Simulation summary

ordered ZrS0.5SeTe0.5 in P3m1, in the unit cell of Mo2SSe2Te
functional: PBE+D3(BJ)
remark: doubtful
N(E) within ~0.4 eV of E_F: 0.664 states/eV per atom

ScGa2AlS6 in R3
functional: MACE-MPA-0 (machine-learned potential)
remark: without LO-TO splitting
maximum zone-center phonon frequency (no LO-TO splitting): 342 1/cm

Ba2TiSiO6 in Fm-3m
functional: r2SCAN+D3(BJ)
lowest zone-center optical phonon frequency (negative if imaginary): 128.5 1/cm

ordered MgSe0.75Te0.25 in Cm
functional: HSE06@PBE
computed band gap E_g: 2.81 eV